TaVMoO8 [No. 8]
functional: rSCAN
remark: doubtful: it includes the strain energy of another functional's geometry
formation energy: -2.54 eV/atom